DFT results

- uncovered Rh(111) surface, reaction MoCl5 → MoCl4* + Cl* (dissociative adsorption), surface cell area 0.99 nm²: r2SCAN+rVV10 (remark: r2SCAN+rVV10's magnetism here may be an artefact) net Bader charge of the reacting Rh atom at the saddle point 0.09 e, net Bader charge of the reacting Mo atom at the saddle point 1.58 e, net Bader charge of the reacting Cl atom at the saddle point -0.44 e